According to rev-vdW-DF2//r2SCAN+rVV10, a neutral Sb atom on As's site in clean (001) surface of GaAs in the β2(2×4) structure (in-plane supercell area 2.55 nm²) (remark: r2SCAN+rVV10 missed its lab check) has a segregation energy from the seventh atomic layer to the top atomic layer (negative if favourable) of -0.49 eV, a segregation energy from the seventh atomic layer to the third atomic layer (a fourfold site) (negative if favourable) of -0.27 eV, a segregation energy from the seventh atomic layer to the third atomic layer (a threefold site next to one anion) (negative if favourable) of -0.51 eV and a segregation energy from the seventh atomic layer to the fifth atomic layer (negative if favourable) of -0.12 eV.
At the HSE06-D3(BJ)//r2SCAN+rVV10 level, a neutral P atom on As's site in clean (001) surface of GaAs in the β2(2×4) structure (in-plane supercell area 2.55 nm²) (remark: r2SCAN+rVV10 missed its lab check) shows a segregation energy from the seventh atomic layer to the top atomic layer (negative if favourable) of 0.26 eV, a segregation energy from the seventh atomic layer to the third atomic layer (a fourfold site) (negative if favourable) of -0.08 eV, a segregation energy from the seventh atomic layer to the third atomic layer (a threefold site next to one anion) (negative if favourable) of 0.29 eV and a segregation energy from the seventh atomic layer to the fifth atomic layer (negative if favourable) of -0.03 eV.
At the rev-vdW-DF2//r2SCAN+rVV10 level, a neutral N atom on P's site in clean mixed-dimer InP(001)-(2×4) surface (in-plane supercell area 2.77 nm²) (remark: r2SCAN+rVV10 missed its lab check; includes a rearrangement of the surface) shows a segregation energy from the seventh atomic layer to the top atomic layer (negative if favourable) of 0.31 eV.
At the HSE06-D3(BJ)//r2SCAN+rVV10 level, a neutral C atom on P's site in clean mixed-dimer InP(001)-(2×4) surface (in-plane supercell area 2.77 nm²) (remark: r2SCAN+rVV10 missed its lab check; a carrier lies partly on the slab's underside; includes a rearrangement of the surface; its electronic state is in doubt) shows a segregation energy from the seventh atomic layer to the top atomic layer (negative if favourable) of 0.16 eV.
At the HSE06-D3(BJ)//r2SCAN+rVV10 level, a neutral Bi atom on P's site in clean mixed-dimer InP(001)-(2×4) surface (in-plane supercell area 2.77 nm²) (remark: r2SCAN+rVV10 missed its lab check) shows a segregation energy from the seventh atomic layer to the top atomic layer (negative if favourable) of -1.17 eV, a segregation energy from the seventh atomic layer to the third atomic layer (negative if favourable) of -0.59 eV and a segregation energy from the seventh atomic layer to the fifth atomic layer (negative if favourable) of -0.18 eV.